Calculated properties

r2SCAN+rVV10+SOC gives trigonal Hf₃Pt₂SSe₉ [P3m1, No. 156] an energy of formation of -1.13 eV per atom.